DFT results

compound & space group & case & theory & remark & result \\
\hline
Mo & Im-3m & palladium as a solute on the (110) face, unreconstructed vicinal (5 4 -1) surface, steps along [1-11], terrace width 11.5 Å, one Pd atom per 8.1 Å of step length & DFT (PBEsol) & the same calculation in r2SCAN+rVV10 missed its lab check & binding energy to the step (from its best terrace site to its best step site, positive if it gathers at steps) 0.30 eV; change in the step energy per length (on moving the Pd from the terrace to the step) -37 meV/Å; log10 of the ratio of its best step site's occupancy to its best terrace site's (dilute Boltzmann estimate at 25 °C) 5.1; log10 of the ratio of its best step site's occupancy to its best terrace site's (dilute Boltzmann estimate at 200 °C) 3.2; log10 of the ratio of its best step site's occupancy to its best terrace site's (dilute Boltzmann estimate at 400 °C) 2.3 \\
Al & Fm-3m & solute Cu on the (111) surface, unreconstructed, with the B step (close-packed, with a triangular microfacet), on the vicinal (332) surface with terraces 13.1 Å wide, one Cu per 8.5 Å of step & r²SCAN+rVV10 on rescaled PBEsol geometries & this method missed its lab check & binding energy to the step (from its best terrace site to its best step site, positive if it gathers at steps) 0.15 eV; change in the step energy per length (on moving the Cu from the terrace to the step) -17 meV/Å; log10 of the ratio of its best step site's occupancy to its best terrace site's (dilute Boltzmann estimate at 25 °C) 2.5; log10 of the ratio of its best step site's occupancy to its best terrace site's (dilute Boltzmann estimate at 200 °C) 1.6; log10 of the ratio of its best step site's occupancy to its best terrace site's (dilute Boltzmann estimate at 400 °C) 1.1 \\
Rh & Fm-3m & solute W on the (111) surface, unreconstructed, with the B step (close-packed, with a triangular microfacet), on the vicinal (332) surface with terraces 12.3 Å wide, one W per 8.0 Å of step & LDA on rescaled PBEsol geometries & the same calculation in r2SCAN+rVV10 missed its lab check & binding energy to the step (from its best terrace site to its best step site, positive if it gathers at steps) 0.54 eV; change in the step energy per length (on moving the W from the terrace to the step) -67 meV/Å; log10 of the ratio of its best step site's occupancy to its best terrace site's (dilute Boltzmann estimate at 25 °C) 9.1; log10 of the ratio of its best step site's occupancy to its best terrace site's (dilute Boltzmann estimate at 200 °C) 5.7; log10 of the ratio of its best step site's occupancy to its best terrace site's (dilute Boltzmann estimate at 400 °C) 4.0 \\